{"formula": "Hf2TiS6", "sg": "C2/m", "xc": "GGA-PBE", "harmonic mean of the directional hole effective masses [m0]": 0.688}
{"formula": "NaH4PO5", "sg": "P21/m", "xc": "GGA-PBE", "remark": "doubtful", "harmonic mean of the directional hole effective masses [m0]": 7.944}
{"formula": "HfSnZr2O8", "case": "2D slab", "xc": "optB88-vdW", "harmonic mean of the directional hole effective masses [m0]": 2.165, "mixing energy relative to isostructural HfZrO4 and SnZrO4 sheets [meV per atom]": 16.95}
{"formula": "Ba2Bi2O2Se3", "sg": "C2/m", "xc": "GGA-PBE", "remark": "doubtful", "harmonic mean of the directional hole effective masses [m0]": 0.552}
{"formula": "ordered Mg0.25Cd0.5Zn0.25O", "sg": "Amm2", "xc": "r²SCAN+rVV10", "harmonic mean of the directional hole effective masses [m0]": 0.525, "polycrystalline shear modulus in the Voigt-Reuss-Hill approximation [GPa]": 20.47, "VRH Young's modulus [GPa]": 57.95, "ν (Hill average)": 0.415, "longitudinal sound speed in the polycrystalline material [km/s]": 5.089, "polycrystalline shear wave velocity [km/s]": 1.937}
{"formula": "K2Ag2TiTe4", "sg": "P42/mcm", "xc": "SCAN", "harmonic mean of the directional hole effective masses [m0]": 0.421}
{"formula": "ordered Al0.5Ga0.5BN2", "sg": "Amm2", "xc": "GGA-PBE", "harmonic mean of the directional hole effective masses [m0]": 0.615, "mixing energy relative to AlB3N4 and AlGa3N4 in the Amm2 structure [meV per atom]": 150.6}
{"formula": "Sc2AsPO8", "sg": "I-4m2", "xc": "GGA-PBEsol", "harmonic mean of the directional hole effective masses [m0]": 2.999, "mixing energy relative to ScPO4 and ScAsO4 in the I41/amd structure [meV per atom]": 5.508}
{"formula": "CdMg3Se2Te2", "sg": "Cmm2", "xc": "GGA-PBEsol", "harmonic mean of the directional hole effective masses [m0]": 0.364}
{"formula": "NaSbO2", "sg": "C2/c", "xc": "r²SCAN", "harmonic mean of the directional hole effective masses [m0]": 1.083}
{"formula": "ordered CsK0.5Rb0.5S3", "sg": "Cm", "xc": "PBEsol+D3", "harmonic mean of the directional hole effective masses [m0]": 2.257, "mixing energy relative to CsRbS3 and CsKS3 in the Cmc21 structure [meV per atom]": 1.062}
{"formula": "ordered Mg0.5Cd0.5S", "sg": "P4/mmm", "xc": "r²SCAN", "harmonic mean of the directional hole effective masses [m0]": 0.403, "maximum zone-centre vibrational frequency of the computational cell [cm^-1]": 282.8, "mixing energy relative to CdS and MgS in the Fm-3m structure [meV per atom]": 31.95}
{"formula": "Cd3ZnCl8", "sg": "C2/m", "xc": "PBE+D3(BJ)", "remark": "doubtful", "harmonic mean of the directional hole effective masses [m0]": 1.641}
{"formula": "Sc2SbAsSe4Te2", "sg": "Pm", "xc": "r²SCAN+D3(BJ)", "harmonic mean of the directional hole effective masses [m0]": 0.238, "mixing energy relative to ScSbSe2Te and ScAsSe2Te in the R3m structure [meV per atom]": -0.864}
{"formula": "HfTiAs2Br2", "sg": "Pm", "xc": "rVV10", "harmonic mean of the directional hole effective masses [m0]": 1.413}
{"formula": "WMoO6", "sg": "Pmn21", "xc": "LDA", "harmonic mean of the directional hole effective masses [m0]": 1.740}